Compound & Space group & Case & Theory & E$_{f}$ [eV] \\
\hline
CdZn$_{6}$Se$_{7}$ & R3m, no. 160 & neutral vacant Zn site (site 3 of 6), 42-site supercell, all Δμ = 0 relative to the elemental phases & PBEsol & 3.08 \\